Computed values

DFT (r2SCAN) predicts that Sr₃PbS₄ in Pmmm, orthorhombic (using the Sr₃PbSe₄ cell parameters) has a calculated band-gap energy of 2.57 eV.
hybrid DFT (HSE06) predicts that Li₃RhO₄ in Cmmm, orthorhombic ((010) plane strained biaxially by -2%) has a calculated band-gap energy of 2.07 eV.
hybrid DFT (HSE06) gives Mo₂Si in I4/mcm, tetragonal (applied [100]–[001] shear of +3.6%) a calculated band-gap energy of 0.00 eV.
DD-r²SCANH predicts that RbAcS₂ in P6₃/mmc, hexagonal has a calculated band-gap energy of 4.71 eV.